Simulation summary

We ran HSE06 on r2SCAN+rVV10 geometries on ZB Al0.67Sc0.33N containing 8.33% magnesium and 8.33% silicon (cation basis) (zero stress, one Al24Sc16Si4Mg4N48 special quasirandom structure (SQS)) (remark: this method missed its lab check) and found that its theoretical band gap (counting any defect levels) is 3.40 eV. When acidic Ti–O hydrolysis (cluster: Ti(OH)F2-OTi(OH)3, model for: TiO2, etchant: aq. H3O⁺) (extra explicit H2O: 3, etchant: 1 mol/L, reaction type: hydrolysis) is calculated with ωB97M-V/SMD//B3LYP-D4 (remark: this method missed its lab check; includes the metal's uptake of water; the metal may hold too few waters; forms with a further bridge, which can be much lower, were left out), the Gibbs energy of the reactant complex relative to the separated reactants (25 °C) is -37.6 kJ/mol, the Gibbs energy of the transition state relative to the separated reactants (Ti-O breaks, 25 °C) is 9.4 kJ/mol and the Gibbs energy of the product complex relative to the separated reactants (25 °C) is -0.9 kJ/mol. We ran RPBE on a silicon dangling bond back-bonded to three oxygen atoms near the interface of SiO2 with Si(110) (4.3 Å into the amorphous SiO2 from interface 2, total charge 0, reaction: Si• + NH3 → Si-NH2 + H) (remark: one path at one site in one model; the bonds that change differ from those named; not checked against measurements) and found that its reverse barrier is 0.15 eV. When gaseous ZnMe(CH2tBu) (name: methyl(neopentyl)zinc) is calculated with binary-encounter-Bethe (BEB) theory on G0W0 levels//ωB97X-D3(BJ) (remark: not checked against measurements), the total electron-impact ionization cross section at 10 eV is 0.165 Å², the total electron-impact ionization cross section at 12 eV is 0.717 Å², the total electron-impact ionization cross section at 15 eV is 2.87 Å², the total electron-impact ionization cross section at 20 eV is 7.53 Å², the total electron-impact ionization cross section at 30 eV is 14.3 Å² and the total electron-impact ionization cross section at 50 eV is 19.8 Å². We ran rev-vdW-DF2 on a bilayer of GaSe-type GaInSe2 (Se-Ga-In-Se from the bottom) on GaSe-type GaInSe2 (Se-In-Ga-Se from the bottom) in AbbA CbbC stacking (site order: bottom to top, uppercase = anion) (remark: not checked against measurements; sensitive to the choice of valence shells) and found that its energy relative to AbbA BaaB stacking is -9.98 meV per unit cell and its interlayer spacing between the facing atomic planes is 3.057 Å. We ran rev-vdW-DF2 on Al(Me-amd)(CH3)2(a) → Al(CH3)2(a) + Me-amd(a) over RuAl(110) with Al/Ru termination (Me-amd: N,N'-dimethylacetamidinate) (remark: this method puts whole depositions too far uphill) and found that its reaction energy (each species adsorbed separately) is -0.16 eV. We ran r2SCAN+rVV10//rev-vdW-DF2 on solid Ni(tBu-dad)2 (molecular crystal, space group P21/c) (remark: the same calculation in rev-vdW-DF2 missed its lab check on differences between like compounds; melting and decomposition are ignored) and found that its log10 of the vapor pressure in Pa (25 °C) is -6.0, its log10 of the vapor pressure in Pa (125 °C) is -0.3, its log10 of the vapor pressure in Pa (175 °C) is 1.6, its log10 of the vapor pressure in Pa (225 °C) is 3.1 and its sublimation temperature at a vapor pressure of 1 Torr is 465 K. When H2 adsorbed on Si-terminated tetragonal WSi2(112) precovered with 14.5 Si per nm² (1.24 nm² cell) is calculated with optB88-vdW//rev-vdW-DF2 (remark: the same calculation in rev-vdW-DF2 missed its lab check on clean surfaces; the surface itself rearranges; the layer rearranges into a lower form than its reference; an adsorbed state may be short-lived; the search may have missed a lower arrangement of the layer), the adsorption energy (negative if bound) is -0.27 eV and the change in adsorption energy from the clean surface (positive if weaker) is -0.19 eV.